DFT results

Q: What does r2SCAN meta-GGA give for Mg3Cd3S4Te2 (space group P3m1)?
A: The lattice parameter a is 4.248 angstrom and the c-axis lattice parameter is 20.92 angstrom.

Q: What does r2SCAN meta-GGA give for the N_B defect in hexagonal VB2 (on 1 of 16 sublattice sites)?
A: The lattice parameter a is 2.963 angstrom, the c-axis lattice parameter is 3.085 angstrom, the ⟨dNN⟩ (dopant site, 3-fold coordination) is 1.636 angstrom and the change in average atomic volume is 0.838 %.

Q: What does r2SCAN+D3(BJ) give for the Nb_Sb defect (site 2 of 4) in Sb8Te3 (space group R-3m) (12.5% Nb-doped)?
A: The lattice parameter a is 3.996 angstrom, the c-axis lattice parameter is 68.80 angstrom, the ⟨dNN⟩ (dopant site, 3-fold coordination) is 2.819 angstrom and the change in average atomic volume is -8.385 %.

Q: What does r2SCAN meta-GGA give for the P_B defect in Mg2Ir5B2Ge (space group P4/mbm) (on 1 of 8 sublattice sites)?
A: The lattice parameter a is 9.442 angstrom, the c-axis lattice parameter is 2.951 angstrom, the ⟨dNN⟩ (dopant site, 6-fold coordination) is 2.264 angstrom and the change in average atomic volume is 1.815 %.

Task: estimate the HSE06 hybrid DFT result for the P_Te defect in Rb2ZnTe2 (space group Ibam) (on 1 of 12 sublattice sites).
Answer: lattice parameter a 7.582 angstrom, b-axis lattice constant 14.62 angstrom, c-axis lattice parameter 7.041 angstrom, ⟨dNN⟩ (dopant site, 2-fold coordination) 2.412 angstrom and change in average atomic volume -1.284 %

Q: What does r2SCAN meta-GGA give for Pt substituting for Ti (site 2 of 3) in TiTaO4 (space group Cmm2) (1 in 6)?
A: The lattice parameter a is 6.689 angstrom, the b-axis lattice constant is 6.672 angstrom, the c-axis lattice parameter is 9.195 angstrom, the ⟨dNN⟩ (dopant site, 6-fold coordination) is 2.229 angstrom and the change in average atomic volume is 0.981 %.

Q: What does r2SCAN meta-GGA give for Zr2Pd9Al (space group P4/mmm)?
A: The lattice parameter a is 3.972 angstrom and the c-axis lattice parameter is 11.79 angstrom.

Q: What does r2SCAN meta-GGA give for Hg substituting for Cd (site 1 of 6) in Cd8S5SeTe2 (space group Pmm2) (1 in 16)?
A: The lattice parameter a is 4.321 angstrom, the b-axis lattice constant is 8.647 angstrom, the c-axis lattice parameter is 12.03 angstrom, the ⟨dNN⟩ (dopant site, 4-fold coordination) is 2.709 angstrom and the change in average atomic volume is 0.134 %.

Q: What does DFT (PBEsol) give for Hf substituting for Ni in NiAl2O4 (space group I41/amd) (1 in 4)?
A: The lattice parameter a is 5.805 angstrom, the c-axis lattice parameter is 8.052 angstrom, the ⟨dNN⟩ (dopant site, 4-fold coordination) is 1.956 angstrom and the change in average atomic volume is 3.304 %.

Q: What does r2SCAN meta-GGA give for the Sc_Nb defect in NbPt6In (space group P4/mmm) (on 1 of 4 sublattice sites)?
A: The lattice parameter a is 3.995 angstrom, the c-axis lattice parameter is 7.983 angstrom, the ⟨dNN⟩ (dopant site, 12-fold coordination) is 2.812 angstrom and the change in average atomic volume is -0.045 %.

Task: estimate the r2SCAN meta-GGA result for the Pt_Ni defect in ZrNi4Cu (space group F-43m) (on 1 of 16 sublattice sites).
Answer: lattice parameter a 6.715 angstrom, ⟨dNN⟩ (dopant site, 6-fold coordination) 2.452 angstrom and change in average atomic volume 2.285 %

Task: estimate the DFT (PBEsol) result for a (010) film of Ni3AsS (approximately 13 Å thick, indexed in the unit cell of the ordered structure).
Answer: lattice parameter a 3.639 angstrom, b-axis lattice constant 5.746 angstrom, ⟨dNN⟩ 2.188 angstrom and out-of-plane distance between the outermost atoms 11.22 angstrom

Task: estimate the r2SCAN meta-GGA result for As substituting for N (next to 4 Al) in Ga2Al3N4P (space group I-4m2) (1 in 20).
Answer: lattice parameter a 3.322 angstrom, c-axis lattice parameter 22.88 angstrom, ⟨dNN⟩ (dopant site, 4-fold coordination) 2.287 angstrom and change in average atomic volume 3.397 %

Task: estimate the r2SCAN meta-GGA result for the Au_Si defect in FeSi-type RuSi (on 1 of 16 sublattice sites).
Answer: lattice parameter a 4.733 angstrom, ⟨dNN⟩ (dopant site, 13-fold coordination) 2.763 angstrom and change in average atomic volume 1.552 %

Q: What does r2SCAN meta-GGA give for Rb4RhO5 (space group I4)?
A: The lattice parameter a is 8.384 angstrom and the c-axis lattice parameter is 5.629 angstrom.

Q: What does r2SCAN meta-GGA give for Sn7Ge6Si3 (space group P3m1)?
A: The lattice parameter a is 4.244 angstrom and the c-axis lattice parameter is 28.12 angstrom.

Q: What does r2SCAN meta-GGA give for La4SbTe7 (space group P-4m2)?
A: The lattice parameter a is 4.527 angstrom and the c-axis lattice parameter is 18.83 angstrom.

Q: What does DFT (PBEsol) give for YZn2Al2 (space group Fmmm)?
A: The lattice parameter a is 5.716 angstrom, the b-axis lattice constant is 5.722 angstrom, the c-axis lattice parameter is 10.90 angstrom, the density is 5.096 g/cm³, the ⟨dNN⟩ is 2.579 angstrom and the Y–neighbour distance averaged over the 16 closest atoms is 3.243 angstrom.

Q: What does HSE06 hybrid DFT give for In6PAs5 (space group R3)?
A: The lattice parameter a is 7.419 angstrom, the c-axis lattice parameter is 21.10 angstrom, the density is 5.421 g/cm³, the ⟨dNN⟩ is 2.607 angstrom and the In–neighbour distance averaged over the 4 closest atoms is 2.628 angstrom.

Q: What does r2SCAN meta-GGA give for the Fe_Nb defect in Nb2C (space group P-3m1) (on 1 of 18 sublattice sites)?
A: The lattice parameter a is 3.115 angstrom, the c-axis lattice parameter is 4.948 angstrom, the ⟨dNN⟩ (dopant site, 3-fold coordination) is 2.025 angstrom and the change in average atomic volume is -1.816 %.

Task: estimate the HSE06 hybrid DFT result for the S_O defect (next to 3 Cd and 1 Zn) in Cd2ZnO3 (space group Imm2) (6.67% S-doped).
Answer: lattice parameter a 3.471 angstrom, b-axis lattice constant 10.58 angstrom, c-axis lattice parameter 4.943 angstrom, ⟨dNN⟩ (dopant site, 4-fold coordination) 2.425 angstrom and change in average atomic volume 2.908 %

Task: estimate the r2SCAN meta-GGA result for CuIn (space group P6/mmm).
Answer: lattice parameter a 5.317 angstrom, c-axis lattice parameter 4.510 angstrom, density 8.047 g/cm³, ⟨dNN⟩ 2.682 angstrom and shortest nearest-neighbor distance 2.658 angstrom

Task: estimate the r2SCAN meta-GGA result for Ti2Ni9Sb (space group P4/mmm).
Answer: lattice parameter a 3.618 angstrom and c-axis lattice parameter 10.81 angstrom

Task: estimate the r2SCAN meta-GGA result for Zr4NiCu (space group P4/mcc).
Answer: lattice parameter a 6.582 angstrom and c-axis lattice parameter 5.171 angstrom